We ran hybrid DFT (HSE06) on O5SiSrV in C2/c, No. 15 and found that its calculated least direct gap is 2.38 eV.